{"compound": "P substituting for Si at the tetragonal MoSi₂(110)/Ta-terminated WC-type TaN(0001) coincidence interface", "system": "interfacial solute density of one atom per 0.71 nm², 4:9 surface cells in coincidence at 0.1°, TaN side strained by 2.8% and 2.5%", "method": "GGA-PBEsol", "remark": "the same calculation in r2SCAN missed its lab check; an idealized interface, with no sites tried inside the TaN; the conductor would break within itself first", "ΔW_sep per solute atom (Rice-Wang), solute on the MoSi₂ fracture surface, negative for embrittlement [eV]": 0.07}
{"compound": "Ar at the Σ11 (332)[1-10] symmetric tilt grain boundary in bcc Mo", "system": "one solute atom per 0.93 nm²", "method": "GGA-PBEsol", "remark": "only its sign in r2SCAN was checked against measurements", "solute-induced change in the work of separation per solute atom in the Rice-Wang model, lowest-energy site on either fracture surface (negative = embrittling) [eV]": -6.20}
{"compound": "Zr at the coincidence interface of Cu(111) with Ta-terminated rock-salt TaN(111)", "system": "one solute atom per 0.72 nm², matched at 13:9 surface cells, rotated by 13.9°, TaN strained by -2.3% and -2.3%", "method": "RPBE", "remark": "the same calculation in r2SCAN missed its lab check; an idealized interface, with no sites tried inside the TaN; the partner has distorted; the conductor would break within itself first", "free-surface minus interface segregation energy per solute atom (Rice-Wang, negative = embrittling), with the solute on the Cu fracture surface [eV]": 0.47}
{"compound": "H dopant in an interstitial position at the Σ5 [001](310) symmetric tilt grain boundary in IrAl of CsCl type", "system": "one solute per 0.85 nm² of boundary area", "method": "RPBE", "remark": "not checked against measurements; on the faces it's nearly two separate defects", "solute-induced change in the work of separation per solute atom in the Rice-Wang model, lowest-energy site on either fracture surface (negative = embrittling) [eV]": -0.93}
{"compound": "substitutional Si on the Ti site at the Σ5 (310)/[001] STGB of rock-salt TiN", "system": "one solute per 0.57 nm² of boundary area", "method": "RPBE", "remark": "not checked against measurements", "change in ideal work of separation per segregant atom, Rice-Wang thermodynamic model, segregant remaining at its as-fractured site (negative if embrittling) [eV]": -0.06}
{"compound": "Co segregated to the coincidence interface between Ir(111) and N-terminated wurtzite AlN(0001̄)", "system": "interfacial solute density of one atom per 0.77 nm², 4:3 surface cells in coincidence at 30°, AlN side strained by 1% and 1%", "method": "r²SCAN", "remark": "this method missed its lab check; an idealized interface, with no sites tried inside the AlN; the fracture surfaces are metastable; includes a transfer of charge that parted faces wouldn't have", "ΔW_sep per solute atom (Rice-Wang), solute on the AlN fracture surface, negative for embrittlement [eV]": -0.61, "segregation-induced change in W_sep per unit area (solute staying on the AlN fracture surface) [J/m^2]": -0.13}
{"compound": "Co substituting for Ni at the Σ7 (321)[-111] symmetric tilt grain boundary in CsCl-type NiAl", "system": "one solute atom per 0.92 nm²", "method": "r²SCAN", "remark": "not checked against measurements", "solute-induced change in the work of separation per solute atom in the Rice-Wang model, lowest-energy site on either fracture surface (negative = embrittling) [eV]": 0.01, "change in work of separation per unit area (solute at its most stable site on either fracture surface) [J/m^2]": 0.00, "segregation energy at the free surface for the solute in its preferred site on either fracture surface, zero at a substitutional site in bulk NiAl (negative = segregates) [eV]": -0.04}
{"compound": "In at the Σ5 symmetric tilt grain boundary on the (310) plane with [001] tilt axis in fcc Rh", "system": "one solute per 0.91 nm² of boundary area", "method": "GGA-PBEsol", "remark": "only its sign in r2SCAN was checked against measurements", "solute-induced change in the work of separation per solute atom in the Rice-Wang model, lowest-energy site on either fracture surface (negative = embrittling) [eV]": -1.13}
{"compound": "manganese at the (0001)/(0001) ruthenium–titanium coincidence interface", "system": "A = 1.01 nm² per solute, coincidence lattice of 16:13 surface meshes, azimuthal rotation 13.9°, Ti strained by 2.2% and 2.2%", "method": "GGA-PBEsol", "remark": "the same calculation in r2SCAN missed its lab check; an idealized interface, with no sites tried inside the Ti; the conductor would break within itself first", "free-surface minus interface segregation energy per solute atom (Rice-Wang, negative = embrittling), with the solute on the Ru fracture surface [eV]": -0.11}
{"compound": "Ti replacing Si at the (111) twin boundary in NiSi with the MnP structure", "system": "one solute per 1.14 nm² of boundary area", "method": "r²SCAN", "remark": "not checked against measurements; the cut leaves faces that lie above the crystal's plain ones", "change in ideal work of separation per segregant atom, Rice-Wang thermodynamic model, segregant remaining at its as-fractured site (negative if embrittling) [eV]": -0.27, "change in the Griffith work of interfacial separation due to the solute (solute left at the site where cleavage finds it) [J/m^2]": -0.04, "segregation energy at the free surface without solute redistribution after cleavage, zero at a substitutional site in bulk NiSi (negative = segregates) [eV]": -0.70}
{"compound": "Nb at the hcp Ru (213̄1) twin grain boundary", "system": "one solute per 0.93 nm² of boundary area", "method": "GGA-PBEsol", "remark": "only its sign in r2SCAN was checked against measurements", "solute-induced change in the work of separation per solute atom in the Rice-Wang model, lowest-energy site on either fracture surface (negative = embrittling) [eV]": -0.17}
{"compound": "Fe at the Σ5 (210)[001] symmetric tilt grain boundary in fcc Cu", "system": "one solute atom per 0.86 nm²", "method": "GGA-PBEsol", "remark": "only its sign in r2SCAN was checked against measurements", "solute-induced change in the work of separation per solute atom in the Rice-Wang model, lowest-energy site on either fracture surface (negative = embrittling) [eV]": -0.17}